DFT results

Task: estimate the RPBE result for boron atom occupying an interstitial hole at the (111) twin grain boundary in MnP-type NiSi (area per solute atom of 1.14 nm²) (remark: not checked against measurements).
Answer: segregation energy at the most stable site, relative to an interstitial site in bulk NiSi (negative = favourable) -1.56 eV